Relaxed structures from a DFT study of B on Si's site next to interstitial Na in SiO2 (P3221)

They can include metastable forms and reference structures, such as a clean host or a free molecule. Learned potentials proposed many of the starting structures, and made any amorphous part.

A periodic cell (BNaO96Si47, charge +1, net moment 1 μB), relaxed in HSE06:
145
Lattice="-12.4556 4.3147 0 -2.4911 -12.9442 0 7.4733 4.3147 10.9336" pbc="T T T"
Si -8.681 -6.366 0.007
Si -3.668 -6.326 0.019
Si -13.483 -6.197 0.035
Si -11.127 -2.036 0.052
O -12.362 2.488 0.646
O -4.784 -10.494 0.653
O -7.262 -6.13 0.721
O -2.256 -6.044 0.744
O -4.777 -1.772 0.728
O -2.282 -11.217 0.818
O -9.719 -1.758 0.774
O -7.32 2.512 0.761
O -12.271 -5.852 1.007
O -9.848 1.825 0.954
O -9.801 -6.791 1.093
O -4.751 -6.821 1.109
O -2.362 -2.706 1.124
O -7.242 -2.553 1.103
O -12.212 -2.492 1.147
O -4.809 1.813 1.12
Si -3.641 -10.932 1.699
Si -11.226 2.05 1.743
Si -6.181 -6.6 1.818
Si -1.18 -6.534 1.843
Si -11.136 -6.523 1.947
Si -8.638 -2.28 1.852
Si -3.746 -2.285 1.856
Si -6.223 2.05 1.853
O -1.574 0.647 2.444
O -6.651 -7.986 2.495
O -11.663 -7.93 2.523
O -1.655 -7.915 2.507
O -9.13 -3.66 2.526
O 0.79 -3.616 2.489
O -4.28 -3.593 2.611
O -6.65 0.68 2.587
O -3.431 -9.777 2.791
O 1.385 -1.08 2.818
O -3.483 -1.095 2.906
O -6.082 -5.468 2.962
O -1.043 -5.413 2.993
O -8.464 -1.171 3.007
O -6.081 3.216 2.956
O -10.901 -5.492 3.15
Si -2.576 -8.664 3.585
Si -7.605 -8.632 3.625
Si -2.535 0.013 3.587
Si -10.122 4.276 3.602
Si -5.17 -4.372 3.704
Si -9.996 -4.295 3.725
Si -0.092 -4.301 3.663
Si -7.538 -0.061 3.714
O -3.456 1.158 4.25
O -3.558 -7.614 4.315
O -8.535 -7.487 4.289
O 1.371 1.032 4.323
O -10.93 -3.172 4.391
O -1.018 -3.194 4.374
O -8.501 1.006 4.437
O -6.123 -3.328 4.472
O -1.643 -9.364 4.692
O -1.633 -0.667 4.736
O -9.201 3.529 4.689
O -4.205 -5.099 4.772
O 0.885 -4.973 4.761
O -6.582 -0.768 4.814
O -4.194 3.635 4.766
O -9.033 -4.932 4.855
Si -3.674 -6.461 5.44
Si -8.646 -6.375 5.446
Si 1.29 2.215 5.417
Si -3.674 2.253 5.418
Si 1.328 -6.336 5.499
Si -1.152 -2.018 5.471
Si -8.669 2.227 5.475
Si -6.185 -2.144 5.562
O -7.19 -6.212 6.134
O -2.261 -6.167 6.14
O 2.742 2.424 6.075
O 0.274 -1.747 6.167
O -2.281 2.534 6.173
O -7.244 2.566 6.155
O -4.761 -1.991 6.29
O -9.755 -1.788 6.314
O -4.769 1.72 6.479
O -4.706 -6.971 6.585
O 0.228 -6.815 6.567
O -2.211 -2.462 6.601
O 2.741 -2.512 6.625
O 0.228 1.833 6.564
O -7.213 6.104 6.569
O -7.273 -2.535 6.689
Si -6.15 -6.752 7.22
Si -6.17 2.007 7.222
Si 3.787 2.023 7.224
Si -1.192 -6.571 7.277
Si 1.309 -2.229 7.307
Si -1.188 2.104 7.279
Si -8.678 -2.251 7.407
Si -3.605 -2.252 7.374
O -6.707 0.643 7.892
O -1.62 -7.939 8.006
O 0.788 -3.582 8.006
O -1.634 0.748 8.016
O 3.341 0.685 7.991
O -4.14 4.886 7.999
O 3.365 -7.938 8.19
O -6.181 -5.478 8.297
O -3.859 -3.582 8.277
O 3.852 3.247 8.279
O -1.084 -5.39 8.37
O 1.44 -1.077 8.427
O -3.539 -1.001 8.386
O -5.984 3.088 8.407
O -1.063 3.276 8.38
O 3.946 -5.443 8.551
Si 2.247 -8.673 9.117
Si -0.147 -4.305 9.101
Si -7.559 0.044 9.12
Si 2.383 0.028 9.115
Si -2.572 0.054 9.121
Si -5.101 4.218 9.116
Si -0.116 4.357 9.102
B -4.48 -3.833 9.449
O -1.043 5.52 9.733
O 1.319 -7.587 9.833
O -1.09 -3.234 9.849
O 3.987 -3.152 9.824
O 1.458 1.166 9.781
O -6.097 5.314 9.768
Na -7.26 -4.335 9.945
O -5.499 -2.989 9.885
O -3.502 1.139 9.859
O 0.795 -5.033 10.193
O -4.18 -4.909 10.218
O -1.648 -0.687 10.213
O -6.538 -0.572 10.218
O 5.619 3.462 10.228
O 3.305 -0.649 10.254
O -4.161 3.637 10.28
O 0.757 3.655 10.265
Si 1.236 -6.392 10.925
Si 6.132 2.083 10.93
Si 1.28 2.282 10.931
Si -1.218 6.636 10.88

A periodic cell (BNaO96Si47), relaxed in HSE06:
145
Lattice="-12.4556 4.3147 0 -2.4911 -12.9442 0 7.4733 4.3147 10.9336" pbc="T T T"
Si -6.252 -10.692 0.028
Si -3.67 -6.344 0.042
Si -1.377 -2.247 0.031
Si -11.151 -2.077 0.005
O -4.782 -10.491 0.657
O -7.244 -6.139 0.678
O -9.736 -1.822 0.727
O -4.772 -1.744 0.71
O -12.399 2.496 0.66
O -2.28 -11.25 0.792
O -12.236 -6.005 0.849
O -2.263 -6.047 0.764
O -7.343 2.53 0.781
O -9.863 1.86 0.925
O -9.737 -6.838 1.132
O -4.751 -6.81 1.145
O -12.232 -2.519 1.115
O -7.239 -2.528 1.1
O -2.38 -2.71 1.175
O -4.819 1.888 1.18
Si -3.615 -10.944 1.677
Si -11.227 2.07 1.725
Si -6.2 -6.592 1.816
Si -1.177 -6.544 1.848
Si -8.651 -2.275 1.828
Si -11.133 -6.561 1.883
Si -3.775 -2.269 1.862
Si -6.254 2.115 1.887
O -1.567 0.633 2.417
O -6.676 -7.973 2.495
O -9.101 -3.645 2.544
O 0.813 -3.604 2.483
O -11.645 -7.932 2.553
O -1.666 -7.898 2.556
O -4.357 -3.572 2.577
O -6.652 0.735 2.626
O -3.413 -9.792 2.785
O 1.376 -1.069 2.814
O -8.505 -1.115 2.936
O -3.503 -1.089 2.915
O -10.935 -5.456 3.039
O -6.132 -5.456 2.958
O -1.011 -5.408 2.975
O -6.121 3.285 3
Si -2.599 -8.669 3.612
Si -2.516 0.003 3.571
Si -10.133 4.283 3.603
Si -7.588 -8.605 3.668
Si -5.201 -4.368 3.69
Si -10.014 -4.313 3.694
Si -0.067 -4.297 3.65
Si -7.578 -0.041 3.696
O -3.421 1.152 4.234
O 1.35 1.034 4.318
O -3.599 -7.647 4.364
O -8.4 -7.446 4.436
O -10.959 -3.189 4.354
O -1.001 -3.203 4.365
O -8.548 1.014 4.429
O -6.139 -3.34 4.49
O -1.671 -9.374 4.724
O -4.171 -5.096 4.687
O -1.607 -0.681 4.709
O -9.231 3.537 4.709
O -4.141 3.612 4.741
O 0.899 -4.984 4.751
O -9.081 -4.946 4.847
O -6.66 -0.787 4.795
Si -3.7 -6.436 5.443
Si -3.653 2.232 5.405
Si 1.274 2.199 5.43
Si 1.315 -6.364 5.476
Si -1.167 -2.035 5.466
Si -8.685 2.231 5.474
Si -8.577 -6.302 5.56
Si -6.209 -2.137 5.562
O -2.258 -6.159 6.102
O 2.737 2.4 6.071
O -7.252 2.564 6.133
O -4.781 -1.9 6.247
O 0.253 -1.763 6.181
O -2.277 2.504 6.193
O -7.215 -5.976 6.349
O -9.77 -1.835 6.295
O -4.778 1.686 6.424
O 0.211 -6.842 6.54
O -4.745 -6.813 6.606
O -2.252 -2.478 6.558
O 2.736 -2.511 6.634
O 0.227 1.797 6.586
O -7.203 6.145 6.623
O -7.29 -2.548 6.69
Si -1.211 -6.582 7.249
Si 3.781 2.039 7.236
Si -6.141 2.065 7.194
Si -3.663 -2.333 7.344
Si 1.3 -2.238 7.309
Si -1.194 2.06 7.302
Si -6.065 -6.381 7.431
Si -8.691 -2.248 7.407
O -1.664 -7.951 7.964
O 0.797 -3.599 8.004
O -1.659 0.697 8.018
O 3.342 0.7 8.012
O -6.679 0.757 7.962
O -3.993 -3.71 8.06
O 3.319 -7.897 8.247
O -5.861 3.25 8.243
O -4.103 5.236 8.195
O 3.795 3.287 8.27
O -1.068 -5.417 8.352
O -3.541 -1.108 8.4
O 1.438 -1.079 8.422
O -1.066 3.232 8.402
O 3.939 -5.378 8.48
O -5.832 -5.196 8.485
Si 2.193 -8.664 9.144
Si -0.15 -4.321 9.09
B -4.833 -4.235 9.086
Si -7.535 0.045 9.124
Si -2.609 -0.016 9.111
Si 2.386 0.015 9.12
Si -5.049 4.328 9.11
Si -0.128 4.347 9.094
O -5.663 -3.124 9.708
O -1.087 -3.239 9.82
O -3.548 1.087 9.821
O 1.46 1.139 9.804
O -1.029 5.489 9.763
O 1.267 -7.602 9.897
Na -7.378 -4.388 9.868
O 3.992 -3.196 9.883
O -6.154 5.255 9.85
O -4.096 -4.885 10.145
O 0.794 -5.035 10.191
O -1.679 -0.707 10.233
O 3.309 -0.681 10.244
O -6.523 -0.65 10.167
O 5.549 3.419 10.23
O -4.152 3.604 10.233
O 0.788 3.646 10.226
Si -6.002 -2.033 10.822
Si -1.229 6.685 10.839
Si -1.208 -2.078 10.93
Si 1.286 2.286 10.921

A periodic cell (BNaO96Si47, charge +1, net moment 1 μB), relaxed in DD-r2SCAN (41.7% exact exchange):
145
Lattice="-12.2604 4.2471 0 -2.4521 -12.7414 0 7.3562 4.2471 10.7833" pbc="T T T"
Si -8.528 -6.235 0.005
Si -3.604 -6.204 0.017
Si -13.254 -6.078 0.018
Si -1.322 -2.183 0
Si -10.946 -1.981 0.041
O -4.666 -10.313 0.602
O -12.134 2.448 0.6
O -7.091 -6.026 0.661
O -2.176 -5.943 0.687
O -9.523 -1.734 0.715
O -4.658 -1.747 0.672
O -7.151 2.469 0.703
O -2.203 -11.04 0.838
O -12.009 -5.76 0.934
O -9.648 1.803 0.985
O -9.578 -6.693 1.128
O -4.628 -6.716 1.139
O -7.085 -2.512 1.129
O -2.284 -2.673 1.151
O -11.978 -2.459 1.16
O -4.681 1.786 1.15
Si -3.576 -10.778 1.673
Si -11.045 1.998 1.719
Si -6.075 -6.52 1.792
Si -1.152 -6.455 1.808
Si -8.5 -2.266 1.824
Si -3.686 -2.275 1.829
Si -6.113 1.994 1.828
Si -10.94 -6.445 1.918
O -6.584 -7.901 2.419
O -11.505 -7.842 2.445
O -1.66 -7.835 2.419
O 0.751 -3.603 2.417
O -1.585 0.596 2.362
O -9.02 -3.639 2.459
O -4.252 -3.584 2.528
O -6.57 0.623 2.511
O -3.406 -9.669 2.802
O 1.329 -1.101 2.821
O -3.467 -1.118 2.906
O -6.023 -5.43 2.964
O -1.055 -5.372 2.982
O -8.374 -1.186 2.997
O -6.019 3.125 2.955
O -10.762 -5.442 3.139
Si -2.567 -8.522 3.535
Si -2.528 0.014 3.53
Si -7.52 -8.496 3.575
Si -0.123 -4.237 3.607
Si -9.995 4.218 3.55
Si -5.13 -4.304 3.653
Si -9.875 -4.23 3.673
Si -7.46 -0.056 3.657
O -3.532 -7.443 4.214
O -8.428 -7.335 4.203
O 1.321 1.075 4.213
O -3.432 1.177 4.151
O -10.801 -3.093 4.296
O -1.035 -3.106 4.268
O -8.406 1.045 4.32
O -6.068 -3.23 4.369
O -1.643 -9.159 4.67
O -4.17 -4.97 4.749
O 0.838 -4.858 4.73
O -1.627 -0.611 4.695
O -9.087 3.533 4.671
O -4.149 3.619 4.73
O -8.921 -4.818 4.819
O -6.525 -0.71 4.787
Si -3.605 2.24 5.337
Si 1.281 2.213 5.339
Si -8.499 -6.252 5.376
Si -3.61 -6.33 5.363
Si 1.312 -6.218 5.423
Si -1.122 -1.961 5.384
Si -8.528 2.223 5.395
Si -6.086 -2.084 5.483
O -7.039 -6.098 6.021
O -2.183 -6.063 6.016
O 0.317 -1.72 6.033
O 2.742 2.391 5.952
O -7.089 2.526 6.029
O -2.197 2.5 6.043
O -4.643 -1.945 6.146
O -9.553 -1.763 6.178
O -4.649 1.692 6.424
O -4.594 -6.855 6.526
O 0.269 -6.705 6.528
O -2.13 -2.418 6.538
O 0.272 1.805 6.508
O -7.06 6.01 6.519
O -7.111 -2.503 6.642
O 2.741 -2.473 6.568
Si -6.045 -6.658 7.119
Si -6.064 1.955 7.118
Si 3.734 1.967 7.124
Si -1.17 -6.488 7.179
Si 1.295 -2.219 7.199
Si -1.158 2.046 7.174
Si -8.534 -2.238 7.303
Si -3.54 -2.24 7.259
O -6.629 0.599 7.748
O 0.747 -3.573 7.846
O 3.253 0.628 7.841
O -1.632 -7.856 7.856
O -1.636 0.685 7.855
O -4.101 4.781 7.859
O 3.285 -7.852 8.047
O -3.832 -3.582 8.106
O -6.103 -5.428 8.242
O 3.753 3.151 8.207
O -1.104 -5.345 8.298
O 1.379 -1.105 8.345
O -3.508 -1.038 8.313
O -5.919 3.005 8.321
O -1.08 3.176 8.304
O 3.854 -5.389 8.461
Si 2.175 -8.538 8.998
Si -0.179 -4.231 8.971
Si -7.472 0.046 8.988
Si 2.307 0.023 8.987
Si -2.561 0.053 8.99
Si -5.055 4.156 8.989
Si -0.149 4.285 8.977
B -4.436 -3.774 9.289
O 1.396 1.179 9.61
O -6.041 5.265 9.597
O -1.063 5.463 9.566
O 1.268 -7.421 9.665
O -1.103 -3.125 9.662
O 3.888 -3.067 9.652
O -5.44 -2.909 9.686
O -3.479 1.17 9.666
Na -7.176 -4.232 9.827
O 0.749 -4.903 10.092
O -4.123 -4.789 10.118
O -1.653 -0.621 10.121
O 3.22 -0.601 10.146
O -6.46 -0.524 10.1
O 5.496 3.442 10.133
O -4.128 3.625 10.172
O 0.721 3.634 10.156
Si -1.186 6.553 10.728
Si 1.225 -6.26 10.776
Si 1.266 2.265 10.778

A periodic cell (BNaO96Si47), relaxed in DD-r2SCAN (41.7% exact exchange):
145
Lattice="-12.2604 4.2471 0 -2.4521 -12.7414 0 7.3562 4.2471 10.7833" pbc="T T T"
Si -6.143 -10.494 0.027
Si -3.604 -6.217 0.043
Si -1.356 -2.191 0.042
Si -10.961 -2.011 0.005
O -4.664 -10.319 0.608
O -7.081 -6.033 0.638
O -12.17 2.458 0.624
O -2.179 -5.948 0.71
O -9.533 -1.785 0.68
O -4.652 -1.722 0.662
O -7.172 2.492 0.723
O -2.2 -11.087 0.811
O -11.987 -5.907 0.792
O -9.661 1.839 0.961
O -11.988 -2.478 1.137
O -7.079 -2.492 1.127
O -9.53 -6.735 1.154
O -4.63 -6.7 1.174
O -2.3 -2.673 1.21
O -4.693 1.852 1.201
Si -3.548 -10.797 1.655
Si -11.044 2.015 1.709
Si -6.091 -6.51 1.799
Si -1.145 -6.464 1.818
Si -8.506 -2.264 1.807
Si -3.713 -2.26 1.841
Si -10.942 -6.486 1.854
Si -6.14 2.056 1.857
O -1.579 0.578 2.345
O -6.595 -7.888 2.429
O 0.773 -3.595 2.415
O -11.487 -7.855 2.468
O -1.662 -7.821 2.468
O -8.992 -3.632 2.474
O -4.321 -3.567 2.497
O -6.571 0.675 2.546
O -3.381 -9.687 2.792
O 1.325 -1.1 2.83
O -8.398 -1.145 2.944
O -3.488 -1.113 2.924
O -10.792 -5.418 3.035
O -6.066 -5.417 2.968
O -1.027 -5.367 2.973
O -6.048 3.19 2.992
Si -2.512 0.003 3.522
Si -7.497 -8.472 3.619
Si -2.581 -8.532 3.56
Si -9.893 -4.25 3.644
Si -5.153 -4.298 3.646
Si -0.099 -4.233 3.602
Si -7.487 -0.038 3.647
Si -9.998 4.218 3.555
O -3.4 1.172 4.139
O 1.31 1.071 4.215
O -3.561 -7.478 4.262
O -8.304 -7.295 4.337
O -10.828 -3.11 4.259
O -1.016 -3.113 4.267
O -8.444 1.051 4.318
O -6.074 -3.232 4.388
O -1.661 -9.176 4.699
O -4.133 -4.966 4.674
O 0.854 -4.871 4.724
O -1.606 -0.624 4.679
O -9.102 3.539 4.693
O -4.1 3.595 4.719
O -8.969 -4.829 4.816
O -6.581 -0.718 4.78
Si -3.578 2.22 5.332
Si -3.625 -6.309 5.37
Si 1.303 -6.248 5.402
Si -1.133 -1.976 5.389
Si -8.534 2.225 5.398
Si 1.275 2.195 5.354
Si -8.432 -6.181 5.482
Si -6.098 -2.072 5.491
O 2.747 2.369 5.949
O -2.172 -6.059 5.984
O 0.304 -1.732 6.05
O -7.086 2.52 6.01
O -4.654 -1.864 6.122
O -2.179 2.465 6.059
O -7.047 -5.874 6.21
O -9.563 -1.813 6.158
O -4.644 1.66 6.387
O 0.259 -6.736 6.505
O -2.16 -2.431 6.514
O 0.283 1.768 6.533
O -4.616 -6.714 6.554
O -7.123 -2.504 6.644
O 2.744 -2.47 6.579
O -7.042 6.052 6.577
Si -6.032 2.001 7.1
Si 3.736 1.981 7.138
Si -1.18 -6.499 7.157
Si -3.587 -2.312 7.245
Si 1.294 -2.227 7.204
Si -1.153 2.005 7.199
Si -5.957 -6.301 7.326
Si -8.543 -2.238 7.304
O -1.664 -7.865 7.826
O 0.763 -3.588 7.845
O -6.604 0.69 7.808
O -3.945 -3.692 7.911
O -1.648 0.643 7.866
O 3.262 0.639 7.859
O -4.074 5.112 8.028
O 3.249 -7.821 8.098
O -5.809 3.143 8.192
O 3.704 3.184 8.204
O -1.082 -5.367 8.283
O -3.506 -1.126 8.331
O 1.385 -1.107 8.345
O -1.074 3.141 8.323
O 3.838 -5.332 8.402
O -5.76 -5.151 8.406
Si 2.128 -8.53 9.025
B -4.777 -4.165 8.957
Si -0.176 -4.245 8.964
Si -7.454 0.043 8.996
Si -2.589 -0.007 8.988
Si 2.316 0.014 8.994
Si -5.006 4.261 8.989
Si -0.156 4.279 8.973
O -5.595 -3.036 9.522
O -1.089 -3.126 9.638
O -3.511 1.127 9.641
O 1.404 1.16 9.628
O -1.048 5.439 9.592
O 1.221 -7.43 9.717
Na -7.278 -4.299 9.745
O 3.897 -3.102 9.706
O -6.096 5.22 9.68
O -4.049 -4.761 10.042
O 0.754 -4.9 10.095
O -6.453 -0.603 10.063
O -1.675 -0.64 10.141
O 3.228 -0.623 10.145
O 5.43 3.41 10.147
O -4.113 3.604 10.139
O 0.749 3.63 10.128
Si -5.894 -1.98 10.664
Si -1.197 6.604 10.691
Si -1.172 -2.012 10.782
Si 1.274 2.27 10.772

A periodic cell (BNaO96Si47, charge +1, net moment 1 μB), relaxed in r2SCAN:
145
Lattice="-12.2978 4.2601 0 -2.4596 -12.7802 0 7.3787 4.2601 10.8319" pbc="T T T"
Si -8.545 -6.239 0.005
Si -3.615 -6.218 0.017
Si -13.289 -6.082 0.016
Si -1.319 -2.18 0.001
Si -10.973 -1.974 0.036
O -4.658 -10.325 0.593
O -7.084 -6.027 0.643
O -12.147 2.462 0.588
O -2.159 -5.957 0.662
O -4.646 -1.751 0.654
O -9.525 -1.731 0.694
O -7.153 2.507 0.672
O -2.187 -11.084 0.861
O -12.013 -5.76 0.915
O -9.648 1.788 1.024
O -4.618 -6.751 1.17
O -9.574 -6.73 1.155
O -2.263 -2.698 1.178
O -11.988 -2.479 1.18
O -7.08 -2.532 1.163
O -4.677 1.794 1.177
Si -3.583 -10.821 1.687
Si -11.073 1.99 1.734
Si -6.089 -6.549 1.804
Si -1.15 -6.491 1.809
Si -8.523 -2.283 1.835
Si -3.691 -2.302 1.837
Si -6.137 2.004 1.829
Si -10.965 -6.476 1.923
O -6.617 -7.951 2.409
O -11.546 -7.893 2.425
O -1.667 -7.896 2.398
O 0.747 -3.648 2.411
O -1.601 0.567 2.35
O -9.056 -3.677 2.454
O -4.266 -3.637 2.513
O -6.61 0.609 2.487
O -3.437 -9.723 2.853
O -3.502 -1.149 2.947
O 1.314 -1.126 2.866
O -6.063 -5.471 3.007
O -1.084 -5.415 3.013
O -8.428 -1.205 3.033
O -6.072 3.127 2.99
O -10.811 -5.483 3.177
Si -2.55 0.007 3.546
Si -7.555 -8.524 3.596
Si -2.581 -8.547 3.552
Si -0.143 -4.256 3.622
Si -10.033 4.234 3.566
Si -5.155 -4.319 3.673
Si -9.92 -4.246 3.693
Si -7.5 -0.05 3.668
O -3.47 1.188 4.149
O -3.556 -7.44 4.206
O -8.463 -7.341 4.226
O 1.309 1.105 4.205
O -10.865 -3.093 4.297
O -1.07 -3.104 4.261
O -8.459 1.072 4.314
O -6.107 -3.217 4.359
O -1.644 -9.15 4.718
O -1.634 -0.586 4.736
O -9.11 3.584 4.718
O -4.188 -4.955 4.803
O 0.826 -4.851 4.775
O -6.546 -0.678 4.82
O -4.162 3.647 4.769
O -8.953 -4.805 4.868
Si -8.521 -6.255 5.417
Si -3.61 -6.338 5.39
Si -1.118 -1.96 5.404
Si -8.544 2.245 5.42
Si -3.607 2.249 5.362
Si 1.298 2.235 5.363
Si 1.318 -6.23 5.45
Si -6.097 -2.074 5.5
O -7.027 -6.098 6.039
O -2.159 -6.068 6.026
O 0.349 -1.721 6.028
O 2.785 2.41 5.957
O -7.079 2.542 6.035
O -2.169 2.51 6.041
O -4.627 -1.938 6.14
O -9.553 -1.754 6.175
O -4.632 1.684 6.481
O -4.577 -6.9 6.572
O 0.301 -6.739 6.592
O 2.779 -2.484 6.621
O -2.104 -2.435 6.59
O 0.309 1.8 6.56
O -7.052 6.027 6.591
O -7.104 -2.516 6.688
Si -6.042 -6.679 7.169
Si -1.165 -6.518 7.219
Si 1.305 -2.236 7.226
Si -6.073 1.951 7.154
Si -1.149 2.036 7.203
Si 3.748 1.966 7.166
Si -8.554 -2.253 7.329
Si -3.542 -2.254 7.287
O -6.655 0.575 7.766
O -1.642 -7.91 7.874
O 0.748 -3.615 7.85
O 3.253 0.601 7.858
O -1.634 0.652 7.865
O -4.112 4.763 7.869
O 3.286 -7.903 8.056
O -3.843 -3.621 8.122
O -6.131 -5.441 8.266
O 3.728 3.146 8.276
O -1.128 -5.38 8.365
O -3.537 -1.053 8.366
O 1.354 -1.127 8.401
O -5.958 2.998 8.382
O -1.103 3.161 8.364
O 3.848 -5.425 8.519
Si 2.165 -8.56 9.042
Si -0.188 -4.24 9.01
Si -7.51 0.047 9.029
Si 2.295 0.02 9.028
Si -2.577 0.057 9.028
Si -5.078 4.172 9.029
Si -0.161 4.29 9.019
B -4.472 -3.784 9.309
O 1.369 1.194 9.634
O -6.08 5.302 9.615
O -1.092 5.484 9.589
O 1.251 -7.417 9.691
O -1.123 -3.106 9.677
O 3.866 -3.062 9.67
O -5.468 -2.884 9.688
O -3.508 1.201 9.675
Na -7.196 -4.241 9.84
O 0.753 -4.878 10.162
O -4.192 -4.801 10.169
O -1.666 -0.589 10.195
O 3.217 -0.579 10.215
O -6.491 -0.491 10.172
O 5.502 3.479 10.206
O -4.145 3.67 10.24
O 0.72 3.668 10.226
Si 1.234 -6.259 10.829
Si 1.274 2.276 10.83
Si -1.195 6.575 10.772
